Compound	Symmetry	Functional	Mean atomic volume [Å³ per atom]
SrAu$_4$CTe	#160	AM05	20.9